When orthorhombic Y₂AlGe₂ in Immm is calculated with DFT-r2SCAN, the Ge 4p electron count per atom (filled states) is 3.0 and the DOS-weighted average of E − EF over occupied Ge 4p states is -2.81 eV.
When YbCr4Al8 in I4/mmm is calculated with DFT-r2SCAN, the Yb 5d electron count per atom (filled states) is 2.2, the DOS-weighted average of E − EF over occupied Yb 5d states is -2.99 eV, the Yb 4f electron count per atom (filled states) is 13.7, the DOS-weighted average of E − EF over occupied Yb 4f states is -0.24 eV, the Cr 3d electron count per atom (filled states) is 5.1 and the DOS-weighted average of E − EF over occupied Cr 3d states is -2.35 eV.
When tetragonal FeCo₂Al₃ in P4/mmm is calculated with DFT-r2SCAN, the Fe 3d electron count per atom (filled states) is 6.9, the DOS-weighted average of E − EF over occupied Fe 3d states is -2.21 eV, the Co 3d electron count per atom (filled states) is 8.1, the DOS-weighted average of E − EF over occupied Co 3d states is -2.04 eV, the Al 3p electron count per atom (filled states) is 2.4 and the DOS-weighted average of E − EF over occupied Al 3p states is -4.30 eV.
We ran DFT-r2SCAN on monoclinic RbAg₂F₅ in C2/c and found that its Rb 4p electron count per atom (filled states) is 6.0, its occupied Rb 4p band center relative to the valence band maximum is -8.57 eV, its Ag 4d electron count per atom (filled states) is 9.3, its occupied Ag 4d band center relative to the valence band maximum is -2.79 eV, its F 2p electron count per atom (filled states) is 5.7 and its occupied F 2p band center relative to the valence band maximum is -3.25 eV.
When tetragonal Ta₃Au₄ in I4/mmm is calculated with DFT-r2SCAN, the Ta 5d electron count per atom (filled states) is 4.1, the DOS-weighted average of E − EF over occupied Ta 5d states is -2.66 eV, the Au 5d electron count per atom (filled states) is 9.5 and the DOS-weighted average of E − EF over occupied Au 5d states is -5.63 eV.
We ran DFT-r2SCAN on rhombohedral KAgB₂Cl₈ in R3̄ and found that its K 3p electron count per atom (filled states) is 6.0, its occupied K 3p band center relative to the valence band maximum is -12.18 eV, its Ag 4d electron count per atom (filled states) is 9.9, its occupied Ag 4d band center relative to the valence band maximum is -1.41 eV, its B 2p electron count per atom (filled states) is 2.1 and its Cl 3p electron count per atom (filled states) is 5.3.
When Zr6CuC4 in Cmcm is calculated with DFT-r2SCAN, the Zr 4d electron count per atom (filled states) is 2.9, the DOS-weighted average of E − EF over occupied Zr 4d states is -2.51 eV, the Cu 3d electron count per atom (filled states) is 9.6, the DOS-weighted average of E − EF over occupied Cu 3d states is -3.55 eV, the C 2p electron count per atom (filled states) is 3.3 and the DOS-weighted average of E − EF over occupied C 2p states is -2.80 eV.
We ran DFT-r2SCAN on cubic HfCoCuSn in F4̄3m and found that its Hf 5d electron count per atom (filled states) is 3.4, its occupied Hf 5d band center relative to the valence band maximum is -2.83 eV, its Co 3d electron count per atom (filled states) is 8.0, its occupied Co 3d band center relative to the valence band maximum is -1.77 eV, its Cu 3d electron count per atom (filled states) is 9.7 and its occupied Cu 3d band center relative to the valence band maximum is -3.85 eV.
When orthorhombic Sc₃AuZn in Cmcm is calculated with DFT-r2SCAN, the Sc 3d electron count per atom (filled states) is 2.0, the DOS-weighted average of E − EF over occupied Sc 3d states is -1.62 eV, the Au 5d electron count per atom (filled states) is 9.5, the DOS-weighted average of E − EF over occupied Au 5d states is -5.28 eV, the Zn 3d electron count per atom (filled states) is 9.9 and the DOS-weighted average of E − EF over occupied Zn 3d states is -7.39 eV.
When Cu5O2(PO4)2 in P-1 is calculated with DFT-r2SCAN, the Cu 3d electron count per atom (filled states) is 9.2, the occupied Cu 3d band center relative to the valence band maximum is -2.13 eV, the P 3p electron count per atom (filled states) is 1.1, the occupied P 3p band center relative to the valence band maximum is -6.28 eV, the O 2p electron count per atom (filled states) is 5.1 and the occupied O 2p band center relative to the valence band maximum is -4.11 eV.
When monoclinic Y₄Zn₂In₅ in P2/m is calculated with DFT-r2SCAN, the In 5p electron count per atom (filled states) is 2.2 and the DOS-weighted average of E − EF over occupied In 5p states is -2.34 eV.
We ran DFT-r2SCAN on tetragonal AcAu₃Si in I4mm and found that its Ac 6d electron count per atom (filled states) is 2.2, its DOS-weighted average of E − EF over occupied Ac 6d states is -3.27 eV, its Ac 5f electron count per atom (filled states) is 0.5, its DOS-weighted average of E − EF over occupied Ac 5f states is -3.61 eV, its Au 5d electron count per atom (filled states) is 9.6 and its DOS-weighted average of E − EF over occupied Au 5d states is -4.98 eV.
When hexagonal CeI₂F in P6₃/mmc is calculated with r2SCAN+rVV10, the F 2p electron count per atom (filled states) is 5.5 and the occupied F 2p band center relative to the valence band maximum is -6.17 eV.
We ran DFT-r2SCAN on monoclinic La₃CoGe₃ in C2/m and found that its La 5d electron count per atom (filled states) is 2.2, its DOS-weighted average of E − EF over occupied La 5d states is -1.95 eV, its La 4f electron count per atom (filled states) is 0.1, its DOS-weighted average of E − EF over occupied La 4f states is -1.47 eV, its Co 3d electron count per atom (filled states) is 7.7 and its DOS-weighted average of E − EF over occupied Co 3d states is -2.11 eV.
We ran r2SCAN+U on monoclinic CaBiMnO₅ in P2₁/c and found that its Bi 6s electron count per atom (filled states) is 1.7, its occupied Bi 6s band center relative to the valence band maximum is -8.68 eV, its Bi 6p electron count per atom (filled states) is 1.3, its occupied Bi 6p band center relative to the valence band maximum is -3.94 eV, its Mn 3d electron count per atom (filled states) is 4.8 and its occupied Mn 3d band center relative to the valence band maximum is -4.60 eV.
When olivine Fe₂GeS₄ is calculated with DFT-r2SCAN, the Fe 3d electron count per atom (filled states) is 6.4, the occupied Fe 3d band center relative to the valence band maximum is -3.15 eV, the Ge 4s electron count per atom (filled states) is 1.2, the occupied Ge 4s band center relative to the valence band maximum is -10.93 eV, the Ge 4p electron count per atom (filled states) is 2.2 and the S 3p electron count per atom (filled states) is 4.8.